Calculated properties

Within r2SCAN+U, InV2O6 in No. 2 is found to have a formation energy from the elements of -2.26 eV/atom.